{"compound": "Cu₄Si", "space_group": "I4/m", "method": "r²SCAN+SOC", "D(E) averaged from about 0.4 eV below to about 0.4 eV above EF [states/eV per atom]": 0.243}
{"compound": "In₂ZnZr₃", "space_group": "P4/mmm", "method": "BEEF-vdW", "D(E) averaged from about 0.4 eV below to about 0.4 eV above EF [states/eV per atom]": 0.779}
{"compound": "cubic perovskite BaMoO₃", "space_group": "Pm-3m", "method": "HSE06", "D(E) averaged from about 0.4 eV below to about 0.4 eV above EF [states/eV per atom]": 0.321}
{"compound": "In₄NSb₃", "space_group": "Pmm2", "method": "r²SCAN+D3(BJ)-ATM", "D(E) averaged from about 0.4 eV below to about 0.4 eV above EF [states/eV per atom]": 0.136}
{"compound": "C₂NNbTa₂", "space_group": "Cm", "method": "r2SCAN", "D(E) averaged from about 0.4 eV below to about 0.4 eV above EF [states/eV per atom]": 0.582, "max. Γ phonon freq. (computed cell) [1/cm]": 610.9, "energy relative to the composition-weighted average of Ta₂NbN₃ and Ta₂NbC₃ in their Amm2 forms [meV per atom]": -18.52}
{"compound": "GeTe₂Y₃", "space_group": "C2/m", "method": "LDA", "D(E) averaged from about 0.4 eV below to about 0.4 eV above EF [states/eV per atom]": 0.349}
{"compound": "TiPd2Zn", "space_group": "I4/mmm", "method": "LDA", "D(E) averaged from about 0.4 eV below to about 0.4 eV above EF [states/eV per atom]": 0.765}
{"compound": "CoHfInNi", "space_group": "I-4m2", "method": "LDA", "D(E) averaged from about 0.4 eV below to about 0.4 eV above EF [states/eV per atom]": 0.853, "max. atomic spin moment ms [μ_B]": 0.000}
{"compound": "AsBi₂Cd₃Sb₃Sn₃", "space_group": "Cm", "method": "r2SCAN", "D(E) averaged from about 0.4 eV below to about 0.4 eV above EF [states/eV per atom]": 0.207, "max. Γ phonon freq. (computed cell) [1/cm]": 213.7, "energy relative to the composition-weighted average of CdSnAsSb and CdSnBiSb in their R3m forms [meV per atom]": -2.186}
{"compound": "GeRu", "space_group": "Pnma", "system": "on the lattice of NiGe", "method": "PBEsol", "D(E) averaged from about 0.4 eV below to about 0.4 eV above EF [states/eV per atom]": 0.788, "max. Γ phonon freq. (computed cell) [1/cm]": 329.5}
{"compound": "trigonal BaSi₂", "space_group": "P-3m1", "method": "LDA", "D(E) averaged from about 0.4 eV below to about 0.4 eV above EF [states/eV per atom]": 0.363}
{"compound": "Hf3Ti3MoW2Cu3", "space_group": "Imm2", "method": "PBEsol", "D(E) averaged from about 0.4 eV below to about 0.4 eV above EF [states/eV per atom]": 0.733, "polycrystalline shear modulus in the Voigt-Reuss-Hill approximation [GPa]": 64.22, "Young's modulus (Voigt–Reuss–Hill average) [GPa]": 170.8, "max. Γ phonon freq. (computed cell) [1/cm]": 251.3, "energy relative to the composition-weighted average of HfTiMoCu and HfTiWCu in their F-43m forms [meV per atom]": -0.926, "VRH Poisson's ratio": 0.330}